Relaxed structures from a DFT study of these cases:
- a Si vacancy with added 2 H near the interface of amorphous SiO2 on amorphous InGaZnO4
- a Si vacancy near the interface of amorphous SiO2 on amorphous InGaZnO4

They can include metastable forms and reference structures, such as a clean host or a free molecule. Learned potentials proposed many of the starting structures, and made any amorphous part.

A periodic cell (Ga20H2In20O150Si34Zn20, charge +3, net moment 1 μB), relaxed in r2SCAN:
246
Lattice="11 0 0 0 11 0 0 0 26.3236" pbc="T T T"
O 4.743 10.319 0.047
Si 9.307 10.088 0.081
O 7.614 9.984 0.168
O 9.776 0.557 0.397
O 6.724 1.913 0.431
Zn 8.86 2.154 0.523
Zn 0.444 5.813 0.523
O 1.537 7.508 0.501
O 4.62 3.757 0.559
Ga 6.274 0.173 0.728
O 2.128 2.542 0.693
O 2.101 10.447 0.818
In 5.378 5.813 0.901
O 9.544 6.059 0.952
O 6.61 7.488 1.144
O 9.993 9.056 1.159
Zn 3.012 3.891 1.947
In 8.608 7.585 1.866
Ga 0.907 8.75 1.878
O 9.093 3.284 2.072
O 1.095 4.78 2.148
In 1.924 1.039 2.173
O 6.049 10.805 2.497
O 4.309 5.432 2.681
Zn 4.623 9.398 2.693
Ga 10.721 3.651 2.789
O 2.717 8.474 2.829
O 10.967 7.519 3.083
O 6.012 2.879 3.179
O 0.718 10.251 3.169
O 0.483 2.062 3.304
Zn 7.87 2.533 3.302
O 3.167 2.542 3.42
O 3.518 10.952 3.35
O 8.141 8.55 3.646
Zn 3.68 7.012 3.736
Ga 5.571 4.55 3.784
Zn 0.849 5.954 3.818
Zn 7.469 10.33 3.8
O 7.032 5.672 3.891
In 5.054 1.233 4.02
O 8.545 0.929 4.128
Ga 2.26 9.85 4.137
O 5.133 8.26 4.278
O 10.368 4.603 4.411
In 10.621 0.635 4.579
Zn 6.853 7.442 4.833
In 9.954 8.235 4.759
O 2.41 6.186 4.965
Ga 2.52 2.191 5.127
In 8.426 4.953 5.321
O 6.274 10.938 5.287
O 1.68 0.554 5.427
O 4.805 4.613 5.457
O 7.307 3.209 5.629
O 2.626 9.069 5.727
O 9.982 10.011 5.745
O 4.19 1.813 5.926
O 8.636 6.955 5.863
Zn 5.112 9.393 5.938
O 1.829 3.583 6.149
O 0.22 7.212 6.145
O 10.133 1.906 6.22
Zn 10.88 3.695 6.154
In 7.941 1.232 6.268
Ga 3.151 4.937 6.254
Ga 1.982 7.528 6.479
Ga 5.684 3.556 6.767
O 6.221 7.989 6.935
O 9.523 4.778 7.264
In 2.066 10.534 7.277
O 3.19 6.434 7.416
Ga 9.975 6.686 7.434
O 6.17 1.875 7.598
O 4.287 10.175 7.558
Ga 4.563 1.004 7.68
Zn 9.885 9.952 7.664
O 3.965 3.945 7.799
O 6.594 4.918 7.755
O 7.873 10.664 7.885
Zn 5.325 6.518 7.977
Ga 7.45 8.801 8.031
Zn 10.539 1.741 8.2
O 1.716 8.654 8.243
O 9.198 8.186 8.293
O 2.828 1.269 8.42
O 8.645 2.166 8.352
O 0.316 10.984 8.408
Ga 8.037 3.945 8.518
Ga 2.555 3.084 8.572
O 0.397 6.217 8.718
O 0.724 3.252 8.856
Ga 7.126 1.141 9.207
In 2.302 6.971 9.394
O 4.456 7.562 9.479
Ga 10.842 4.721 9.558
O 5.175 0.64 9.703
In 4.785 9.583 9.665
O 8.998 4.912 9.846
O 6.832 8.827 9.791
O 6.938 3.04 9.909
Zn 0.899 9.565 9.877
O 3.392 3.118 10.372
Zn 5.266 3.789 10.454
O 6.136 5.665 10.736
O 2.867 10.092 10.752
O 7.72 0.429 10.883
In 3.223 1.107 10.914
O 3.267 5.844 10.878
O 10.345 10.148 10.87
Ga 7.92 5.855 10.995
In 8.397 9.415 11.026
O 1.287 7.963 11.124
Ga 4.791 6.797 11.245
O 0.543 4.917 11.301
O 9.866 2.289 11.374
Zn 2.426 4.303 11.556
In 7.851 2.369 11.736
O 8.786 7.305 11.688
Ga 10.66 0.68 11.834
O 1.349 1.456 12.016
O 4.732 8.552 12.054
O 5.842 2.789 12.258
Zn 10.777 3.584 12.447
In 0.233 6.763 12.45
O 7.909 4.574 12.49
In 2.609 8.849 12.59
H 8.769 4.827 12.927
O 3.753 1.432 13.072
O 4.769 5.82 13.277
O 7.378 9.221 13.316
Ga 5.564 9.547 13.407
O 9.902 10.823 13.406
Si 5.262 1.886 13.493
O 2.571 4.197 13.497
O 2.251 6.841 13.476
O 5.982 0.392 13.607
O 10.162 5.28 13.584
Zn 8.399 7.627 13.67
O 10.308 8.156 13.776
O 1.332 9.91 13.827
O 8.332 1.946 13.91
Si 3.248 5.634 13.949
Zn 7.948 0.041 13.956
In 1.984 2.094 13.986
In 6.356 4.634 14.03
O 10.935 2.648 14.118
Si 10.789 9.663 14.182
O 4.117 9.223 14.556
O 5.483 2.907 14.736
O 8.005 6.07 14.789
Si 9.539 2.408 14.903
Si 9.454 5.309 15.067
O 9.004 3.822 15.506
O 3.531 5.664 15.548
O 10.288 9.832 15.743
O 2.21 2.086 15.966
O 9.858 1.414 16.127
O 10.505 5.879 16.145
Si 3.996 9.762 16.072
O 5.393 10.469 16.372
O 7.883 10.821 16.402
O 2.694 10.568 16.494
Si 9.517 10.928 16.642
O 6.142 7.102 16.668
Si 3.384 5.065 17.04
Si 2.42 1.062 17.157
O 4.298 3.756 17.163
O 7.872 7.864 17.18
O 3.924 8.502 17.243
Si 6.525 0.196 17.263
O 6.217 1.775 17.362
O 1.796 4.917 17.355
Si 0.306 5.561 17.526
Si 5.095 7.367 17.873
H 3.179 8.547 17.933
Si 4.899 2.514 18.003
O 8.436 7.262 18.026
O 3.73 1.397 18.063
O 4.092 6.134 18.079
O 1.171 0.961 18.157
O 0.49 7.037 18.183
O 9.866 10.74 18.192
O 10.383 4.609 18.443
O 6.577 10.525 18.727
Si 10.847 0.738 19.042
O 5.791 8.058 19.149
O 10.006 2.1 19.242
O 2.529 8.233 19.4
O 5.353 3.045 19.454
Si 1.104 7.413 19.619
Si 10.232 3.621 19.729
Si 5.895 9.577 19.845
O 4.336 9.93 20.127
O 0.236 0.06 20.44
O 3.092 3.975 20.383
O 1.443 6.081 20.43
O 0.138 8.416 20.422
O 0.595 3.616 20.576
Si 4.67 3.827 20.69
O 9.017 4.126 20.677
Si 3.302 8.855 20.746
O 5.237 5.344 20.817
Si 1.759 4.609 21.025
O 6.666 9.696 21.23
Si 0.569 9.735 21.292
O 4.025 7.649 21.543
O 2.163 9.593 21.599
Si 4.981 6.411 22.012
O 4.904 3.012 22.054
Si 8.761 3.961 22.275
O 6.435 6.976 22.372
O 7.492 3.007 22.522
O 1.875 4.775 22.617
O 10.808 9.777 22.684
O 6.033 0.804 22.794
O 8.863 8.019 22.82
Si 6.723 10.341 22.756
O 10.132 3.438 22.948
Si 6.067 2.398 22.999
O 8.465 5.399 23.012
O 8.31 10.583 23.029
Si 7.796 6.881 23.212
O 4.306 5.612 23.264
Si 9.404 9.453 23.386
O 6.061 9.352 23.818
Si 2.863 5.094 23.852
O 5.744 2.822 24.529
Si 10.545 3.449 24.526
O 2.93 3.726 24.732
O 2.316 6.381 24.685
O 0.715 2.363 24.772
O 7.518 6.927 24.815
O 9.663 9.42 24.967
O 2.969 0.942 25.116
O 10.879 4.937 25.128
O 2.816 9.111 25.06
O 9.099 3.178 25.256
Si 2.219 2.392 25.397
In 8.679 5.271 25.615
In 6.151 8.471 25.639
Si 2.728 7.596 25.684
Si 3.14 10.496 25.887
Si 5.928 3.208 26.091
O 4.281 7.283 26.153
O 6.847 4.557 26.286

A periodic cell (Ga20H2In20O150Si34Zn20, charge +3, net moment 1 μB), relaxed in r2SCAN:
246
Lattice="11 0 0 0 11 0 0 0 26.3236" pbc="T T T"
Si 9.29 10.098 0.093
O 4.728 10.318 0.07
O 7.597 9.993 0.184
O 9.761 0.567 0.399
O 6.715 1.922 0.397
Zn 8.848 2.167 0.519
Zn 0.451 5.822 0.527
O 1.542 7.511 0.499
O 4.624 3.766 0.558
Ga 6.259 0.189 0.726
O 2.132 2.544 0.703
O 2.078 10.445 0.817
In 5.384 5.817 0.898
O 9.551 6.061 0.963
O 6.624 7.485 1.134
O 9.99 9.069 1.165
Zn 3.014 3.902 1.949
In 8.615 7.591 1.873
Ga 0.911 8.768 1.869
O 9.092 3.295 2.069
O 1.099 4.79 2.148
In 1.917 1.045 2.176
O 6.044 10.836 2.498
O 4.311 5.446 2.678
Zn 4.617 9.421 2.68
Ga 10.719 3.667 2.788
O 2.714 8.49 2.824
O 10.97 7.535 3.08
O 6.014 2.901 3.174
O 0.715 10.268 3.171
O 0.486 2.082 3.31
Zn 7.871 2.556 3.31
O 3.511 10.969 3.346
O 3.169 2.557 3.421
O 8.146 8.574 3.641
Zn 3.681 7.03 3.729
Ga 5.575 4.571 3.782
Zn 0.852 5.969 3.815
Zn 7.467 10.353 3.793
O 7.033 5.698 3.884
In 5.047 1.257 4.013
O 8.547 0.948 4.128
Ga 2.258 9.861 4.134
O 5.132 8.283 4.264
O 10.368 4.621 4.407
In 10.621 0.655 4.581
Zn 6.856 7.472 4.825
In 9.96 8.251 4.758
O 2.413 6.204 4.96
Ga 2.513 2.209 5.125
In 8.429 4.987 5.316
O 6.271 10.963 5.277
O 1.677 0.572 5.432
O 4.806 4.631 5.454
O 7.313 3.238 5.62
O 2.632 9.088 5.723
O 9.997 10.026 5.742
O 4.182 1.829 5.921
O 8.637 6.986 5.864
Zn 5.11 9.422 5.922
O 1.826 3.605 6.146
O 0.224 7.227 6.147
O 10.132 1.924 6.226
Zn 10.877 3.717 6.157
Ga 3.15 4.953 6.248
In 7.943 1.258 6.261
Ga 1.985 7.549 6.479
Ga 5.689 3.58 6.763
O 6.23 8.027 6.912
O 9.518 4.806 7.25
In 2.07 10.554 7.278
O 3.202 6.453 7.405
Ga 9.989 6.703 7.445
O 6.173 1.891 7.572
O 4.287 10.196 7.551
Ga 4.562 1.027 7.668
O 6.59 4.955 7.74
Zn 9.893 9.98 7.655
O 3.969 3.961 7.8
Zn 5.328 6.545 7.92
O 7.885 10.689 7.871
Ga 7.465 8.822 8.014
Zn 10.534 1.767 8.207
O 1.731 8.669 8.239
O 9.214 8.215 8.293
O 0.32 0.005 8.418
O 2.834 1.297 8.427
O 8.643 2.199 8.36
Ga 8.038 3.988 8.509
Ga 2.551 3.115 8.58
O 0.419 6.223 8.72
O 0.721 3.275 8.852
Ga 7.12 1.169 9.19
In 2.326 6.985 9.393
O 4.5 7.551 9.454
Ga 10.855 4.738 9.587
In 4.794 9.591 9.645
O 5.188 0.659 9.685
O 9.011 4.931 9.828
O 6.849 8.865 9.774
O 6.894 3.086 9.86
Zn 0.906 9.602 9.875
O 3.355 3.174 10.386
Zn 5.231 3.854 10.421
O 2.888 10.121 10.718
O 7.731 0.472 10.875
In 3.235 1.142 10.873
O 6.201 5.66 10.937
O 3.298 5.853 10.888
O 10.361 10.18 10.911
In 8.422 9.433 10.991
O 1.318 8.01 11.101
Ga 8.028 5.749 11.157
Ga 4.827 6.826 11.226
O 0.489 4.964 11.345
O 9.876 2.352 11.389
Zn 2.357 4.353 11.591
In 7.845 2.44 11.667
O 8.878 7.295 11.695
Ga 10.675 0.756 11.816
O 1.385 1.429 11.98
O 4.764 8.602 11.968
O 5.824 2.848 12.22
In 0.211 6.865 12.419
Zn 10.362 3.845 12.519
O 8.121 4.447 12.52
In 2.624 8.931 12.568
O 3.763 1.464 13.037
O 7.416 9.29 13.219
Ga 5.604 9.649 13.255
O 4.779 5.908 13.357
O 9.937 10.959 13.448
O 6.026 0.467 13.547
Si 5.253 1.94 13.466
O 2.607 4.261 13.55
O 2.282 6.934 13.462
Zn 8.407 7.685 13.635
In 6.397 4.601 13.739
O 10.44 5.415 13.776
O 10.297 8.264 13.765
O 1.345 9.967 13.838
Zn 7.974 0.124 13.868
In 1.968 2.138 13.909
O 8.313 2.048 14.012
Si 3.246 5.716 13.959
O 10.928 2.718 14.084
Si 10.801 9.752 14.195
O 4.118 9.425 14.375
O 5.484 2.976 14.685
O 8.041 6.114 14.743
Si 9.609 2.359 14.898
Si 9.51 5.508 15.064
O 3.425 5.879 15.613
O 9.193 3.887 15.671
O 10.297 9.906 15.755
O 2.19 1.844 15.869
Si 4.07 9.718 15.961
H 3.813 7.386 16.072
O 9.873 1.466 16.2
O 10.348 6.057 16.313
O 5.431 10.422 16.377
O 7.884 10.883 16.462
H 9.28 3.85 16.648
O 4.227 8.136 16.628
O 2.786 10.377 16.619
Si 9.51 10.95 16.691
Si 2.431 0.919 17.13
O 4.166 3.79 17.09
Si 3.271 5.115 17.067
O 6.309 6.674 17.061
Si 6.498 0.247 17.27
O 6.155 1.83 17.282
O 1.678 4.933 17.316
Si 0.236 5.644 17.608
Si 4.829 2.559 17.927
O 7.385 4.713 17.938
Si 5.056 7.288 17.915
O 3.709 1.402 18.019
O 1.18 0.875 18.134
O 7.261 5.867 18.227
O 3.922 6.164 18.154
O 9.859 10.732 18.234
O 0.475 7.056 18.327
O 10.306 4.57 18.409
O 6.487 10.67 18.773
Si 10.877 0.707 19.06
O 5.592 8.225 19.083
O 10.042 2.088 19.222
O 5.302 3.143 19.357
O 2.535 8.248 19.546
Si 10.23 3.6 19.737
Si 1.127 7.459 19.743
Si 5.8 9.692 19.863
O 4.278 10.057 20.261
O 3.076 4.007 20.389
O 0.274 0.086 20.476
O 1.41 6.101 20.543
O 0.133 8.447 20.536
O 0.598 3.632 20.557
Si 4.661 3.88 20.648
O 9.009 4.095 20.678
O 5.211 5.407 20.784
Si 3.287 8.913 20.84
Si 1.748 4.618 21.064
O 6.641 9.707 21.219
Si 0.577 9.777 21.373
O 4.062 7.722 21.63
O 2.156 9.632 21.731
O 4.95 3.039 21.984
Si 4.98 6.443 22.024
Si 8.772 3.956 22.287
O 6.454 6.958 22.378
O 7.51 3 22.543
O 1.867 4.71 22.658
O 10.779 9.869 22.741
O 6.003 0.815 22.782
O 8.87 8.038 22.814
Si 6.687 10.345 22.75
O 10.15 3.439 22.947
Si 6.064 2.409 22.978
O 8.493 5.407 23
O 8.268 10.594 23.042
O 4.303 5.595 23.245
Si 7.819 6.886 23.208
Si 9.376 9.478 23.4
O 6.028 9.358 23.817
Si 2.872 5.082 23.865
O 5.716 2.845 24.5
Si 10.556 3.458 24.53
O 2.328 6.379 24.682
O 0.723 2.372 24.781
O 2.948 3.725 24.759
O 7.541 6.936 24.811
O 9.62 9.415 24.983
O 2.969 0.942 25.126
O 10.886 4.947 25.131
O 2.815 9.112 25.062
O 9.107 3.19 25.253
Si 2.225 2.393 25.409
In 8.687 5.28 25.624
In 6.161 8.475 25.635
Si 2.734 7.597 25.682
Si 3.13 10.494 25.894
Si 5.919 3.219 26.066
O 4.288 7.286 26.148
O 6.843 4.566 26.256

A periodic cell (Ga20H2In20O150Si34Zn20, charge +2), relaxed in r2SCAN:
246
Lattice="11 0 0 0 11 0 0 0 26.3236" pbc="T T T"
Si 9.334 10.14 0.063
O 4.758 10.32 0.064
O 7.64 10.015 0.155
O 6.739 1.942 0.43
O 9.78 0.598 0.459
Zn 0.469 5.836 0.543
O 1.57 7.519 0.496
Zn 8.854 2.193 0.616
O 4.652 3.792 0.574
Ga 6.295 0.2 0.708
O 2.172 2.555 0.724
O 2.096 10.458 0.814
In 5.417 5.843 0.887
O 9.565 6.076 0.975
O 6.642 7.522 1.139
O 10.031 9.077 1.109
Ga 0.929 8.8 1.843
In 8.642 7.633 1.854
Zn 3.027 3.935 1.951
In 1.902 1.065 2.179
O 9.078 3.327 2.16
O 1.098 4.81 2.174
O 6.054 10.858 2.478
O 4.318 5.488 2.662
Zn 4.624 9.454 2.652
Ga 10.721 3.699 2.839
O 2.726 8.526 2.805
O 10.979 7.577 3.073
O 6.007 2.941 3.161
O 0.722 10.307 3.155
O 3.514 0.006 3.33
O 0.492 2.111 3.331
O 3.165 2.609 3.435
Zn 7.866 2.61 3.432
O 8.172 8.624 3.626
Zn 3.685 7.068 3.711
Ga 5.573 4.612 3.768
Zn 0.836 6.008 3.829
Zn 7.459 10.389 3.786
O 7.032 5.731 3.896
In 5.042 1.298 3.988
Ga 2.262 9.889 4.114
O 8.563 0.952 4.17
O 5.135 8.322 4.246
O 10.396 4.64 4.473
In 10.638 0.692 4.615
Zn 6.865 7.521 4.804
In 9.974 8.292 4.76
O 2.419 6.234 4.935
Ga 2.53 2.264 5.138
O 6.248 0.006 5.252
In 8.435 5.034 5.336
O 1.708 0.628 5.419
O 4.796 4.682 5.449
O 7.331 3.261 5.552
O 2.604 9.11 5.702
O 8.626 7.04 5.843
O 10.155 10.03 5.787
O 4.223 1.946 5.91
Zn 5.098 9.472 5.9
O 0.211 7.181 6.123
Ga 3.152 5.019 6.227
In 7.943 1.29 6.283
O 10.126 1.964 6.258
O 1.87 3.631 6.254
Zn 10.874 3.762 6.265
Ga 1.948 7.591 6.484
Ga 5.69 3.59 6.703
O 6.23 8.089 6.887
O 9.466 4.867 7.294
In 2.031 10.586 7.259
O 3.159 6.468 7.398
O 6.186 1.932 7.529
Ga 9.961 6.753 7.453
O 4.255 10.263 7.497
Ga 4.546 1.091 7.657
O 6.564 4.993 7.682
Zn 9.898 10.008 7.705
O 7.909 10.733 7.835
O 4.037 3.993 7.91
Zn 5.317 6.625 7.863
Ga 7.445 8.889 8.019
O 1.653 8.697 8.195
O 2.785 1.348 8.326
Zn 10.464 1.789 8.255
O 9.179 8.25 8.28
O 0.32 0.065 8.439
O 8.591 2.288 8.395
Ga 2.461 3.152 8.489
Ga 7.973 4.071 8.578
O 0.627 3.352 8.773
O 0.342 6.273 8.75
Ga 7.067 1.276 9.21
O 4.398 7.709 9.314
In 2.242 7.037 9.385
O 5.152 0.759 9.598
Ga 10.763 4.775 9.608
In 4.76 9.714 9.61
O 6.79 8.955 9.762
O 6.744 3.186 9.865
Zn 5.022 4.095 9.873
O 8.927 4.966 9.933
Zn 0.912 9.684 9.928
O 3.238 3.18 10.298
O 6.166 5.811 10.622
O 3.368 5.81 10.7
O 2.896 10.159 10.699
O 7.718 0.587 10.841
O 10.271 10.255 10.811
In 3.118 1.196 10.857
Ga 4.812 6.939 10.976
O 1.358 8.078 11.116
In 8.333 9.509 11.06
O 0.502 5.025 11.303
Ga 7.891 5.811 11.255
O 9.732 2.52 11.366
Zn 2.367 4.387 11.537
Ga 10.495 0.869 11.696
In 7.702 2.556 11.689
O 8.854 7.299 11.751
O 1.21 1.564 11.852
O 4.715 8.441 12.067
O 5.695 2.578 12.328
In 0.128 6.934 12.342
Zn 10.512 3.855 12.537
O 7.725 4.584 12.662
In 2.641 8.967 12.672
O 3.56 1.197 12.982
O 7.515 9.349 13.066
O 9.834 0.075 13.324
O 2.199 6.849 13.427
O 5.875 0.163 13.539
Si 5.06 1.571 13.466
O 2.421 4.144 13.462
O 4.616 5.593 13.472
Ga 5.658 9.248 13.513
O 10.267 5.521 13.647
H 5.055 6.442 13.685
Zn 8.487 7.768 13.739
O 10.393 8.431 13.65
O 1.321 10.267 13.698
Zn 7.85 0.173 13.843
In 1.758 1.909 13.892
In 6.205 4.044 13.924
O 8.096 2.11 14.004
Si 2.963 5.561 14.044
O 10.758 2.73 14.104
Si 10.783 9.941 14.071
O 6.428 7.54 14.384
O 3.999 9.271 14.46
O 5.16 2.526 14.777
Si 9.368 2.577 14.929
Si 9.828 5.4 15.187
O 8.913 4.078 15.439
O 8.87 6.723 15.44
O 6 6.701 15.465
O 3.172 5.628 15.632
O 10.335 10.104 15.635
O 2.111 2.024 15.85
Si 3.986 9.724 16.04
O 0.113 5.39 16.137
O 9.65 1.615 16.192
H 8.237 6.811 16.178
O 5.339 10.595 16.218
O 7.854 10.804 16.334
O 2.683 10.534 16.494
Si 9.463 0.058 16.597
O 6.535 7.221 16.722
O 4.477 3.788 17.02
O 4.169 8.44 16.991
Si 2.4 1.046 17.072
Si 3.497 5.054 17.111
Si 6.484 0.201 17.17
O 6.274 1.794 17.336
Si 0.555 5.345 17.686
O 2.065 4.757 17.803
Si 5.189 7.47 17.752
O 3.715 1.471 17.94
Si 4.935 2.526 17.919
O 4.376 6.112 17.976
O 1.157 1.019 18.101
O 9.855 10.774 18.122
O 0.53 6.876 18.22
O 10.499 4.454 18.516
O 6.498 10.548 18.644
Si 10.869 0.701 19.005
O 5.908 8.058 19.073
O 9.99 2.012 19.351
O 5.314 3.049 19.402
O 2.576 7.987 19.509
Si 1.112 7.303 19.662
Si 10.29 3.516 19.822
Si 5.9 9.56 19.774
O 4.336 9.833 20.097
O 3.117 4.01 20.45
O 0.146 8.359 20.408
O 0.32 10.975 20.357
O 1.269 5.969 20.545
O 0.646 3.452 20.688
Si 4.696 3.816 20.674
O 9.084 4.102 20.744
Si 3.332 8.742 20.737
O 5.311 5.31 20.838
Si 1.748 4.536 21.098
Si 0.623 9.673 21.247
O 6.675 9.724 21.168
O 4.106 7.62 21.619
O 2.203 9.515 21.592
O 4.949 2.976 22.024
Si 5.046 6.37 22.032
Si 8.806 3.953 22.332
O 6.503 6.931 22.403
O 7.523 3.022 22.584
O 10.854 9.786 22.641
O 1.897 4.711 22.689
Si 6.755 10.335 22.697
O 6.071 0.798 22.811
O 8.925 8.022 22.841
O 8.346 10.586 22.948
Si 6.09 2.391 23.002
O 10.16 3.409 23.02
O 8.539 5.397 23.086
Si 7.862 6.886 23.236
O 4.365 5.561 23.285
Si 9.452 9.485 23.344
O 6.124 9.344 23.783
Si 2.916 5.077 23.875
O 5.734 2.818 24.53
Si 10.584 3.445 24.588
O 2.37 6.38 24.688
O 0.752 2.358 24.826
O 2.979 3.728 24.787
O 7.583 6.962 24.842
O 9.702 9.532 24.932
O 3.007 0.952 25.14
O 2.837 9.122 25.061
O 10.926 4.94 25.167
O 9.148 3.189 25.34
Si 2.261 2.4 25.427
In 8.719 5.286 25.623
In 6.194 8.492 25.614
Si 2.763 7.604 25.677
Si 3.155 10.5 25.895
Si 5.943 3.231 26.081
O 4.319 7.311 26.148
O 6.866 4.582 26.251

A periodic cell (Ga20H2In20O150Si34Zn20, charge +2), relaxed in r2SCAN:
246
Lattice="11 0 0 0 11 0 0 0 26.3236" pbc="T T T"
Si 9.298 10.126 0.075
O 4.722 10.328 0.065
O 7.603 10.011 0.156
O 9.752 0.588 0.437
O 6.71 1.941 0.423
Zn 0.442 5.835 0.517
O 1.538 7.524 0.488
Zn 8.832 2.185 0.575
O 4.617 3.788 0.56
Ga 6.265 0.201 0.706
O 2.128 2.553 0.694
O 2.068 10.454 0.803
In 5.379 5.841 0.874
O 9.538 6.077 0.95
O 6.601 7.522 1.133
O 9.991 9.077 1.135
In 8.603 7.614 1.848
Ga 0.911 8.789 1.849
Zn 3.011 3.921 1.929
O 9.073 3.324 2.11
O 1.094 4.808 2.141
In 1.908 1.06 2.16
O 6.049 10.851 2.478
Zn 4.62 9.44 2.648
O 4.308 5.479 2.657
Ga 10.714 3.691 2.794
O 2.715 8.515 2.805
O 6.006 2.939 3.149
O 10.973 7.558 3.063
O 0.715 10.287 3.158
O 0.484 2.102 3.298
O 3.515 10.988 3.318
O 3.171 2.571 3.388
Zn 7.865 2.607 3.386
O 8.154 8.605 3.623
Zn 3.687 7.059 3.707
Ga 5.574 4.609 3.76
Zn 0.851 5.993 3.804
Zn 7.469 10.383 3.776
O 7.035 5.734 3.872
In 5.048 1.286 3.976
O 8.558 0.961 4.132
Ga 2.264 9.886 4.117
O 5.134 8.316 4.242
O 10.363 4.657 4.405
In 10.631 0.676 4.577
In 9.97 8.286 4.738
Zn 6.861 7.509 4.804
O 2.417 6.241 4.935
Ga 2.52 2.238 5.096
O 6.269 0.002 5.252
In 8.424 5.022 5.314
O 1.699 0.596 5.404
O 4.811 4.692 5.436
O 7.328 3.252 5.556
O 2.635 9.117 5.71
O 10.041 10.043 5.75
O 8.647 7.018 5.843
O 4.206 1.892 5.885
Zn 5.117 9.464 5.894
O 1.809 3.648 6.055
O 0.228 7.247 6.126
O 10.148 1.948 6.215
Zn 10.872 3.743 6.151
Ga 3.134 4.968 6.222
In 7.953 1.28 6.259
Ga 1.988 7.574 6.448
Ga 5.68 3.606 6.725
O 6.244 8.063 6.873
O 9.516 4.838 7.256
In 2.065 10.59 7.263
O 3.182 6.466 7.382
Ga 9.982 6.742 7.421
O 4.299 10.253 7.509
Ga 4.569 1.084 7.643
O 6.188 1.946 7.553
O 6.605 4.98 7.681
Zn 9.895 10.004 7.671
O 3.947 3.977 7.754
Zn 5.31 6.569 7.817
O 7.885 10.713 7.846
Ga 7.456 8.854 8.013
Zn 10.545 1.792 8.203
O 1.719 8.711 8.228
O 8.65 2.239 8.319
O 9.199 8.235 8.275
O 0.326 0.037 8.414
O 2.837 1.319 8.376
Ga 8.035 4.022 8.509
Ga 2.584 3.12 8.615
O 0.389 6.268 8.707
O 0.743 3.312 8.816
Ga 7.137 1.232 9.189
O 4.468 7.676 9.304
In 2.286 7.024 9.37
O 5.203 0.737 9.646
Ga 10.852 4.761 9.553
In 4.804 9.693 9.596
O 6.83 8.878 9.774
O 6.958 3.132 9.887
O 9.011 4.939 9.863
Zn 0.928 9.619 9.895
O 3.412 3.153 10.388
Zn 5.297 3.817 10.552
O 7.784 0.516 10.807
O 6.179 5.706 10.78
O 3.368 5.896 10.778
O 2.978 10.128 10.774
O 10.36 10.177 10.875
In 3.3 1.15 11.002
Ga 4.87 6.939 10.967
In 8.389 9.477 11.045
Ga 7.963 5.856 11.073
O 1.337 8.017 11.117
O 0.583 4.983 11.266
O 9.927 2.346 11.378
Zn 2.471 4.418 11.53
In 7.902 2.43 11.72
O 8.88 7.287 11.717
Ga 10.687 0.711 11.843
O 1.393 1.444 12.021
O 4.765 8.413 12.113
O 5.864 2.657 12.168
In 0.13 6.856 12.372
Zn 10.877 3.624 12.46
O 7.903 4.609 12.591
In 2.663 8.863 12.648
H 8.794 4.824 12.983
O 7.489 9.353 13.034
O 3.798 1.486 13.122
O 2.211 6.817 13.441
O 9.923 10.883 13.414
Si 5.342 1.876 13.495
O 2.509 4.155 13.456
O 4.699 5.694 13.499
Ga 5.649 9.405 13.521
O 10.277 5.262 13.582
H 4.982 6.628 13.557
O 6.01 0.371 13.653
Zn 8.339 7.701 13.776
O 10.278 8.189 13.787
O 1.306 9.934 13.8
Zn 7.953 0.091 13.887
O 8.352 1.993 13.886
In 1.998 2.017 14.023
Si 3.051 5.573 14.042
O 10.968 2.61 14.106
Si 10.774 9.691 14.188
In 6.638 4.673 14.448
O 3.994 9.433 14.423
O 6.349 7.762 14.499
O 5.604 2.951 14.699
Si 9.575 2.379 14.889
O 8.237 6.061 14.93
Si 9.663 5.272 15.102
O 9.07 3.808 15.497
O 5.801 6.874 15.498
O 3.194 5.608 15.627
O 10.255 9.834 15.739
O 2.215 2.186 15.993
Si 3.948 9.802 16.024
O 9.844 1.392 16.121
O 10.775 5.736 16.15
O 5.328 10.61 16.273
O 7.852 10.823 16.416
O 2.665 10.657 16.459
Si 9.481 10.911 16.656
O 6.341 7.23 16.791
O 4.008 8.495 16.96
O 4.368 3.811 17.131
Si 3.364 5.072 17.141
Si 6.467 0.23 17.221
Si 2.417 1.117 17.161
O 6.23 1.83 17.352
Si 0.371 5.515 17.647
O 1.851 4.829 17.669
Si 4.991 7.526 17.782
Si 4.915 2.557 18
O 4.153 6.178 18.032
O 1.153 1.045 18.149
O 3.723 1.468 18.073
O 0.485 7.01 18.25
O 9.874 10.743 18.196
O 10.353 4.587 18.487
O 6.463 10.598 18.703
Si 10.848 0.751 19.038
O 5.715 8.126 19.098
O 9.962 2.083 19.276
O 5.348 3.096 19.458
O 2.543 8.13 19.545
Si 1.095 7.408 19.686
Si 10.215 3.597 19.766
Si 5.83 9.612 19.817
O 4.294 9.958 20.205
O 0.278 0.079 20.426
O 3.075 4.021 20.383
O 1.3 6.055 20.529
O 0.121 8.441 20.454
O 0.584 3.559 20.611
Si 4.651 3.868 20.689
O 9.007 4.121 20.718
O 5.219 5.378 20.846
Si 3.288 8.846 20.806
Si 1.722 4.593 21.047
O 6.652 9.717 21.191
Si 0.578 9.759 21.298
O 4.048 7.694 21.666
O 2.153 9.604 21.666
O 4.88 3.036 22.049
Si 4.986 6.432 22.052
Si 8.752 3.967 22.309
O 6.457 6.966 22.405
O 7.466 3.042 22.568
O 1.886 4.724 22.643
O 10.788 9.851 22.679
Si 6.695 10.353 22.712
O 6.009 0.821 22.767
O 8.88 8.043 22.83
Si 6.035 2.411 22.991
O 10.115 3.422 22.981
O 8.277 10.604 23.009
O 8.494 5.412 23.064
Si 7.821 6.902 23.227
O 4.323 5.606 23.303
Si 9.393 9.499 23.369
O 6.037 9.38 23.798
Si 2.872 5.089 23.859
O 5.696 2.81 24.529
Si 10.543 3.445 24.551
O 2.308 6.383 24.679
O 0.713 2.359 24.785
O 2.933 3.733 24.76
O 7.546 6.969 24.833
O 2.807 9.123 25.049
O 9.656 9.488 24.954
O 2.968 0.949 25.119
O 10.885 4.937 25.139
O 9.105 3.186 25.298
Si 2.219 2.399 25.4
In 8.684 5.284 25.606
In 6.154 8.495 25.612
Si 2.724 7.605 25.664
Si 3.124 10.501 25.881
Si 5.911 3.228 26.075
O 4.28 7.303 26.13
O 6.832 4.581 26.24
